cubic silicon (Si) in Fd-3m, O_i at the 90° Shockley partial, Burgers vector 1/6⟨112⟩, line along ⟨110⟩, glide plane (111), core structure: glide set, with the double-period reconstruction, one defect per 15.4 Å of line / HSE06 on r2SCAN geometries (remark: the same calculation in r2SCAN missed its lab check) / Eb to the dislocation (Eb > 0 attractive), EF − E_VBM = 0.09 eV: 1.07 eV / Eb to the dislocation (Eb > 0 attractive), EF − E_VBM = 0.97 eV: 1.07 eV